{"compound": "the aqueous cleavage of the Ge-O bond of Ge(OH)3-OGe(OH)3 (a cluster model of GeO2) by acetic acid", "system": "3 further explicit waters, etchant at 1 mol/L, associative path", "method": "ωB97M-V/SMD//B3LYP-D4", "remark": "this method missed its lab check", "electronic energy of the reactant complex relative to the isolated reactants [kJ mol⁻¹]": -65.4, "electronic energy of TS1 (Ge–O bond formation) relative to the isolated reactants [kJ mol⁻¹]": -33.3, "electronic energy of formation of the first intermediate (adduct) from the isolated reactants [kJ mol⁻¹]": -54.8, "electronic energy of the second saddle point (H transfer) relative to the separated-reactant asymptote [kJ mol⁻¹]": -32.5, "electronic energy of the adduct intermediate IM2 with respect to the separated reactants [kJ mol⁻¹]": -46.7, "electronic energy of TS3 (Ge-O bond cleavage) relative to the separated reactants [kJ mol⁻¹]": -37.9}
{"compound": "the aqueous cleavage of the Si-Si bond of Si(SiH3)2(OH)-SiH3 (a cluster model of silicon) by F⁻", "system": "6 further explicit waters, etchant at 1 mol/L, associative path", "method": "ωB97M-V/SMD//B3LYP-D4", "remark": "this method missed its lab check", "electronic energy of the reactant complex relative to the isolated reactants [kJ mol⁻¹]": -47.7, "electronic energy of TS1 (Si–F bond formation) relative to the isolated reactants [kJ mol⁻¹]": -25.1, "electronic energy of formation of the first intermediate (adduct) from the isolated reactants [kJ mol⁻¹]": -37.4, "electronic energy ΔE of intermediate 2 (after bond scission, with a new group bound to the centre) referenced to the free reactants [kJ mol⁻¹]": -0.9, "electronic energy of the third transition state (hydrogen transfer) with respect to the separated reactants [kJ mol⁻¹]": 2.8, "electronic energy ΔE of the product complex referenced to the free reactants [kJ mol⁻¹]": -113.1}